Calculated properties

CuAu3Ag8 (C2/m) | PBEsol (remark: doubtful: the cell and its end members may not have kept one structure) | mixing energy relative to AuAg2 and CuAg2 in the Immm structure: 6.693 meV/atom